Compound & Case & Theory & Remark & Relaxed O-H bond length, charge +4 [Å] & O-H stretch harmonic vibrational frequency in the +4 charge state [cm-1] & Anharmonic oxygen-hydrogen stretching wavenumber, charge +4 [cm-1] & Harmonic ω(O-D) at charge state +4 [cm-1] & Anharmonic O-D stretching frequency, charge state +4 [cm-1] \\
\hline
missing O atom with 2 H atoms added, near the boundary of amorphous Al₂O₃ on amorphous InGaZn₄O₇ & 1.0 Å from interface 1 on the amorphous InGaZn₄O₇ side & r²SCAN & one site in one model; the passivant doesn't stay bonded at the defect; this method missed its lab check & 0.974 & 3570 & 3345 & 2599 & 2480 \\